Simulation summary

At the r²SCAN level, La2(CN2)NCl in Cmmm shows a magnetic moment per atom of 0.00 μB per atom.
According to rev-vdW-DF2, Ga2TeSe in R3m has a magnetic moment per atom of 0.00 μB per atom.
According to r²SCAN, rhombohedral SrIF in R-3m, #166 has a magnetic moment per atom of 0.00 μB per atom.
At the r2SCAN+D4 level, monoclinic HfTeO4 in P21/c, #14 shows a magnetic moment per atom of 0.00 μB per atom.
According to GGA-PBE, chalcostibite CuSbS2 in Pnma has a magnetic moment per atom of 0.00 μB per atom.
At the r2SCAN+D4 level, AsOCl in P4/nmm shows a magnetic moment per atom of 0.00 μB per atom.
According to r²SCAN, orthorhombic Na4CaMoO6 in Fddd, #70 has a magnetic moment per atom of 0.00 μB per atom.
At the r²SCAN level, monoclinic CrNiSi2 in P21, #4 shows a magnetic moment per atom of 0.00 μB per atom.
According to r²SCAN, tetragonal Sc4MgNi2Pd2 in I4/mmm, #139 has a magnetic moment per atom of 0.00 μB per atom.
At the r²SCAN level, tetragonal Li2Ca2Ta3O10 in I4/mmm, #139 shows a magnetic moment per atom of 0.00 μB per atom.
According to LDA, rhombohedral BaTiF6 in R-3m, #166 has a magnetic moment per atom of 0.00 μB per atom.
According to r²SCAN, HgTiO3 in R-3c has a magnetic moment per atom of 0.00 μB per atom.